Computed values

Calculations on Ag2CdSiS2Se2 in C2 (+1.6% uniaxial strain along [010], other dimensions held) with hybrid DFT (HSE06) yield a mean electron effective mass of 0.18 electron masses.

With DFT (r2SCAN), we obtain for KYbBr3 in No. 221 a mean electron effective mass of 0.38 electron masses.

With DFT (PBEsol), we obtain for Sr5Bi2OS in P4/mmm a mean electron effective mass of 0.18 electron masses.

With HLE17, we obtain for ScTaN2O in No. 99 (pressure: 10 GPa) a mean electron effective mass of 0.33 electron masses.

Calculations on CSe2 in R-3c (at 1 GPa) with DFT (r2SCAN) yield a mean electron effective mass of 1.49 electron masses.

With optB86b-vdW, we obtain for C2H6Cd in P21/c a mean electron effective mass of 0.78 electron masses.

With DFT (r2SCAN), we obtain for In4GaP4As in No. 119 a mean electron effective mass of 0.07 electron masses.

With r2SCAN+D3(BJ), we obtain for C13H10N4O5 in No. 5 (remark: doubtful: the k-points may have missed a band edge, or a crossing of bands) a mean electron effective mass of 3.88 electron masses.

Calculations on delafossite copper gallium oxide with PBEsol+D3 yield a mean electron effective mass of 0.44 electron masses.

Calculations on Ba2PdSe in R-3m with DFT (LDA) (remark: doubtful) yield a mean electron effective mass of 0.22 electron masses.

With r2SCAN+D3(BJ), we obtain for GeBi6Te10 in R-3m a mean electron effective mass of 0.14 electron masses.

With DFT (r2SCAN), we obtain for SrTiV2O8 in No. 164 (biaxial ε∥ = +2.4%, (11-20) plane) a mean electron effective mass of 1.10 electron masses.

With r2SCAN-L, we obtain for silver tantalate in No. 12 (pressure: 3 GPa) a mean electron effective mass of 0.53 electron masses.

With DFT (r2SCAN), we obtain for stannite-type Cu2CdSiTe4 (biaxial ε∥ = +2.4%, (110) plane) a mean electron effective mass of 0.20 electron masses.

Calculations on K2I3Br in No. 12 with DFT (PBEsol) yield a mean electron effective mass of 0.60 electron masses.

With DFT (PBEsol), we obtain for strontium peroxide in No. 62 ((010) plane strained biaxially by +1.5%, remaining dimensions unchanged) (remark: doubtful: the k-points may have missed a band edge, or a crossing of bands) a mean electron effective mass of 1.11 electron masses.

With HSE06+D3(BJ), we obtain for C4H5N2O3P in P21/c (at 1 GPa) a mean electron effective mass of 2.35 electron masses.

Calculations on GaAlN2 in No. 8 (biaxial ε∥ = -2.4%, (001) plane) with DFT (PBEsol) yield a mean electron effective mass of 0.26 electron masses.

With HLE17, we obtain for InAt in Fm-3m a mean electron effective mass of 0.30 electron masses.

With rev-vdW-DF2, we obtain for In2Al2STe3 in No. 156 (biaxial ε∥ = +2%, (0001) plane) (remark: doubtful: the gap is so narrow that the bands may be inverted) a mean electron effective mass of 0.10 electron masses.

Calculations on InGa5Al2As8 in No. 5 (pressure: 1.5 GPa) with GLLB-SC yield a mean electron effective mass of 0.08 electron masses.

Calculations on BaGa4O7 in No. 31 (biaxial ε∥ = -0.5%, (001) plane) with DFT (PBEsol) yield a mean electron effective mass of 0.33 electron masses.

Calculations on CaAuF5 in No. 2 with DFT (r2SCAN) (remark: doubtful) yield a mean electron effective mass of 4.06 electron masses.

Calculations on wurtzite zinc telluride in No. 186 ([11-20] axis strained uniaxially by -1%) with DFT (PBEsol) yield a mean electron effective mass of 0.09 electron masses. In the lab, unstrained ZnTe (F-43m) shows an electron mass of 0.12 m_e (weighted average over directions).

Calculations on LaLuCl2Br4 in No. 5 with r2SCAN+D3(BJ) (remark: doubtful) yield a mean electron effective mass of 3.51 electron masses.

With DFT (r2SCAN), we obtain for Al5As4Bi in I-4 (remark: doubtful) a mean electron effective mass of 0.32 electron masses.

Calculations on LiSeAsS in No. 8 ((100) plane strained biaxially by +1%, remaining dimensions unchanged) with DFT (r2SCAN) yield a mean electron effective mass of 0.12 electron masses.

Calculations on MgBeZn2Se4 in No. 121 with DFT (PBEsol) yield a mean electron effective mass of 0.15 electron masses.

With mBJ, we obtain for AgZnGaS3 in Cm (-1% biaxial strain in the (001) plane) a mean electron effective mass of 0.28 electron masses.

With DFT (PBEsol), we obtain for ScAgCr2O8 in No. 119 a mean electron effective mass of 1.29 electron masses.

With DFT (PBEsol), we obtain for BaSrZr3O8 in No. 8 a mean electron effective mass of 1.53 electron masses.

With r2SCAN+rVV10, we obtain for PtSSe in No. 186 (in the HfSSe lattice) a mean electron effective mass of 0.34 electron masses.